Calculated properties

BaIn4Sn2 in P4_2/mnm, #136; r2SCAN meta-GGA; DOS at E_F with SOC 0.36 per eV per atom
URhSn in P-62m, #189; r2SCAN meta-GGA; DOS at E_F with SOC 0.96 per eV per atom
LaTa2Fe3 in P4/mmm, #123; r2SCAN meta-GGA; DOS at E_F with SOC 0.69 per eV per atom; atomization energy per atom with SOC 5.31 eV/atom
Zr2Pd4Pt3 in C2/m, #12; r2SCAN meta-GGA; DOS at E_F with SOC 0.57 per eV per atom
Ta4Nb4W in I4/mmm, #139; r2SCAN meta-GGA; DOS at E_F with SOC 1.15 per eV per atom; atomization energy per atom with SOC 7.04 eV/atom
Ba4ZnBi4 in P4_2/nmc, #137; r2SCAN+rVV10; DOS at E_F with SOC 0.74 per eV per atom
La6Ir3Pt in P21/m; r2SCAN meta-GGA; DOS at E_F with SOC 0.65 per eV per atom; atomization energy per atom with SOC 5.54 eV/atom
Ag2BiSnTe4 in P2/m; r2SCAN+rVV10; DOS at E_F with SOC 0.22 per eV per atom